When the strontium cadmium fluoride SrCdF4 (I41/a) is calculated with DFT-PBEsol, the calculated density is 5.229 g/cc, the mean nearest-neighbor separation is 2.278 angstrom, the cell length a is 5.593 angstrom, the c-axis lattice parameter is 11.21 angstrom and the average distance from the Cd site to its 4 nearest neighbors is 2.242 angstrom.
We ran DFT-PBEsol on the calcium cobalt copper oxide CaCoCu4O6 (Pmm2) and found that its calculated density is 5.785 g/cc, its mean nearest-neighbor separation is 1.951 angstrom, its cell length a is 3.896 angstrom, its unit-cell parameter b is 10.28 angstrom, its c-axis lattice parameter is 3.220 angstrom and its average distance from the Co site to its 6 nearest neighbors is 2.093 angstrom.
When the gadolinium indium oxide Gd2InO2 (I4/mmm) is calculated with DFT-PBEsol, the calculated density is 7.443 g/cc, the mean nearest-neighbor separation is 2.507 angstrom, the cell length a is 3.843 angstrom, the c-axis lattice parameter is 13.94 angstrom and the average distance from the In site to its 20 nearest neighbors is 3.794 angstrom.
When W2ZrS2Se4 (P3m1) is calculated with r²SCAN+D3(BJ), the calculated density is 7.185 g/cc, the mean nearest-neighbor separation is 2.543 angstrom, the cell length a is 3.371 angstrom, the c-axis lattice parameter is 19.71 angstrom and the average distance from the Zr site to its 6 nearest neighbors is 2.630 angstrom.
We ran HSE06+D3 on C9H6AuClN3PS3 (P-1) (under 4 GPa) and found that its calculated density is 3.023 g/cc, its mean nearest-neighbor separation is 1.338 angstrom, its minimum first-shell distance around C is 1.075 angstrom, its longest C–neighbour distance in the first coordination sphere is 1.311 angstrom and its volumetric strain is -18.69 %.
When Ge5S3Te2 (Immm) is calculated with DFT-r2SCAN, the calculated density is 5.278 g/cc, the mean nearest-neighbor separation is 2.744 angstrom, the cell length a is 3.977 angstrom, the unit-cell parameter b is 5.694 angstrom, the c-axis lattice parameter is 19.86 angstrom and the average distance from the Ge site to its 6 nearest neighbors is 2.825 angstrom.
We ran DFT-r2SCAN on the Ta-Cu-Al compound Ta5CuAl4 (P4/mmm) and found that its calculated density is 11.02 g/cc, its mean nearest-neighbor separation is 2.793 angstrom, its cell length a is 2.810 angstrom, its c-axis lattice parameter is 20.54 angstrom and its average distance from the Ta site to its 12 nearest neighbors is 2.842 angstrom.
When the indium gallium nitride In3GaN4 (R-3m) is calculated with DFT-r2SCAN, the calculated density is 8.233 g/cc, the mean nearest-neighbor separation is 2.263 angstrom, the cell length a is 3.222 angstrom, the c-axis lattice parameter is 31.65 angstrom and the average distance from the N site to its 6 nearest neighbors is 2.281 angstrom.
When HfMnIrGe (F-43m) is calculated with DFT-r2SCAN, the calculated density is 14.15 g/cc, the mean nearest-neighbor separation is 2.668 angstrom, the cell length a is 6.161 angstrom and the average distance from the Hf site to its 8 nearest neighbors is 2.668 angstrom.
When Ge2Pb3Sn2 (R3m) is calculated with DFT-r2SCAN, the calculated density is 6.955 g/cc, the mean nearest-neighbor separation is 2.742 angstrom, the cell length a is 4.559 angstrom, the c-axis lattice parameter is 79.91 angstrom and the average distance from the Pb site to its 4 nearest neighbors is 2.886 angstrom.
We ran r²SCAN+D3(BJ) on CLiNO (R-3) and found that its calculated density is 1.608 g/cc, its mean nearest-neighbor separation is 1.419 angstrom, its cell length a is 14.11 angstrom, its c-axis lattice parameter is 5.280 angstrom and its average distance from the Li site to its 2 nearest neighbors is 2.099 angstrom.
We ran DFT-PBEsol on the Pt-Ir-Al compound PtIr4Al5 (P4/m) and found that its calculated density is 13.46 g/cc, its mean nearest-neighbor separation is 2.582 angstrom, its cell length a is 6.749 angstrom, its c-axis lattice parameter is 2.978 angstrom and its average distance from the Ir site to its 8 nearest neighbors is 2.598 angstrom.